crystal	space group	case	theory	remark	result
orthorhombic antimony(III) selenide (100) surface	Pnma, #62	Se termination above Sb	r2SCAN+rVV10	-	outer atoms move out from slab middle (Se) 0.05 Å
ordered GeTe0.5Se0.5 (100) surface	Pmc2_1, #26	half a plane of GeTe termination above GeSe	r2SCAN+rVV10	-	outer atoms move out from slab middle (Ge) -0.59 Å; outer atoms move out from slab middle (Te) 0.22 Å
Cr0.5Zr0.5B2	P6/mmm, #191	chemically disordered alloy	DFT-r2SCAN	-	mean sizes of spin moments in atomic spheres (Cr) 2.25 μB
monoclinic hafnium dioxide	P2_1/c, #14	C–Sr complex (C(O)–Sr(Hf))	DFT-HSE06	C_O–Sr_Hf(+4) may not be converged	transition level above valence band (+4/+2) 2.40 eV; transition level below conduction band (+4/+2) 3.29 eV
Al17O21N3	P1, #1	N vacancy defect (Vac(N)), Wyckoff position 1a (0.86, 0.09, 0.84)	DFT-HSE06	further charges may be stable	transition level above valence band (+3/+2) 1.37 eV; transition level below conduction band (+3/+2) 4.50 eV; transition level above valence band (+2/+1) 1.68 eV; transition level below conduction band (+2/+1) 4.19 eV; transition level above valence band (+1/0) 5.41 eV; transition level below conduction band (+1/0) 0.46 eV
Cu3Sn	P6_3/mmc, #194	Sr in dilute solid solution	DFT-r2SCAN	it replaces Sn	heat of solution at saturation 2.58 eV; change of volume 16.3 Å³ per solute atom
FeNi4 (110) surface	I4/m, #87	Ni termination above Ni and Fe	DFT-r2SCAN	-	tensile surface stress averaged over directions 1.7 N/m
Ba(AsF6)2	P1	Si on As's site, site 1a at 0.9 0.67 0.74	r2SCAN+rVV10 with HSE06 band edges	further charges may be stable	zero phonon line (electron capture at charge 0) 3.67 eV; relaxation energy (electron capture at charge 0) 2.53 eV; mean phonon energy (electron capture at charge 0) 66 meV; classical barrier to nonradiative capture (electron capture at charge 0) 0.13 eV; emission peak if radiative (electron capture at charge 0) 1.14 eV; emission width at 300 K (electron capture at charge 0) 1.04 eV
cassiterite (stannic oxide)	-	N–Sb complex (N(O)–Sb(Sn))	DFT-HSE06	N_O–Sb_Sn(+6) may not be converged; the host may rearrange around N_O–Sb_Sn(+6); N_O(+5) can rearrange into a lower defect; N_O(+5) may not be converged; the host may rearrange around N_O(+5)	binding energy (positive if they attract) (N_O(+5) + Sb_Sn(+1) → N_O–Sb_Sn(+6)) -0.68 eV
Ti3O	P-31c, #163	Al in dilute solid solution	DFT-r2SCAN	it replaces Ti; with a chemical potential of -0.14 eV for the replaced atom	heat of solution from its element 0.50 eV
WO3 (tungstic oxide)	P2_1/c, #14	S atom occupying an O lattice site (S(O)), crystallographic site 4e at (0.25, 0.18, 0.49), synthesis conditions most favoring the defect	r2SCAN with HSE06 band edges	further charges may be stable	formation energy with Fermi level at valence band top (charge +4) -6.84 eV; formation energy with Fermi level at valence band top (charge +3) -4.34 eV; formation energy with Fermi level at valence band top (charge +2) -2.55 eV; formation energy with Fermi level at valence band top (charge +1) -0.23 eV; formation energy with Fermi level at valence band top (charge 0) 1.71 eV
RbNaTiO3 (101) surface	C2/c, #15	O termination above RbNaTiO, from the bulk band edges	DFT-r2SCAN	-	ionization energy 5.45 eV
Bi2In4S9 (101) surface	P2_1/m, #11	Bi termination above S	r2SCAN+rVV10	-	outer atoms move out from slab middle (Bi) -0.21 Å
Sn(PF6)F	P1, #1	O atom occupying a F lattice site (O(F)), 1a site (0.03, 0.95, 0.43), most favorable growth conditions for the defect	r2SCAN+rVV10 with HSE06 band edges	-	formation energy with Fermi level in mid gap 0.58 eV
V2Se	P4/nmm	-	r2SCAN+rVV10	-	energy of formation -0.54 eV/atom
Sb2Te2S	R-3m, #166	interstitial Sb (Sb(i))	DFT-HSE06	further charges may be stable	transition level above valence band (+3/+2) 0.46 eV; transition level below conduction band (+3/+2) 0.00 eV; transition level above valence band (+2/+1) 0.46 eV; transition level below conduction band (+2/+1) 0.00 eV; transition level above valence band (+1/0) 0.46 eV; transition level below conduction band (+1/0) 0.00 eV
La3Ta2N5Se2 (101) surface	I4/mmm, #139	half a plane of La termination above N, from the bulk band edges	DFT-HSE06	-	electron affinity 3.01 eV
La2Y3Si4	P21/c	(100) surface, ending in Si over La	DFT-r2SCAN	-	outer atoms move out from slab middle (Si) -0.26 Å
orthorhombic Mn2B	Fddd	(010) surface, ending in Mn over Mn2B2	DFT-r2SCAN	-	surface energy 2.59 J/m2
Y8P3Te4S	R-3m	(0001) surface, ending in half a plane of Te over 4 Y	r2SCAN+rVV10	-	mean surface energy 1.20 J/m²; mean tensile surface stress averaged over directions 0.9 N/m
CdInAsS	R3m, #160	F atom occupying a S lattice site (F(S)), under the most favorable growth conditions for the defect	r2SCAN+rVV10 with HSE06 band edges	further charges may be stable	formation energy with Fermi level at valence band top (charge +1) 0.33 eV; formation energy with Fermi level at valence band top (charge -1) 2.08 eV
Ba2SrO3 (101) surface	Immm, #71	BaO termination above SrO	DFT-r2SCAN	-	outer atoms move out from slab middle (Ba) 0.06 Å; outer atoms move out from slab middle (O) -0.29 Å
ordered GeSe0.75S0.25 (001) surface	P-1, #2	2 Ge termination above SeS	r2SCAN+rVV10	-	calculated gap at face 1.11 eV
MgCuSn (100) surface	F-43m, #216	half a plane of Cu termination above MgSn	DFT-r2SCAN	-	surface energy 1.12 J/m2